wurtzite-phase Al0.86B0.14N(0001) film with top and bottom WSi2(110) electrodes shorted together, 8 cation planes thick, ordered alloy with zigzag chains of the rarer cation, tetragonal WSi2 strained to fit the film, single domain, at the interface that the polarization points away from
functional: r2SCAN+rVV10
remark: not checked against measurements; an interface reacted
areal density of contacts from the film's N to the electrode's Si: 5.4 per nm²
shortest length of contacts from the film's N to the electrode's Si: 1.80 Å
mean length of contacts from the film's N to the electrode's Si: 1.84 Å
areal density of contacts from the film's N to the electrode's W: 7.2 per nm²
shortest length of contacts from the film's N to the electrode's W: 2.29 Å
mean length of contacts from the film's N to the electrode's W: 2.36 Å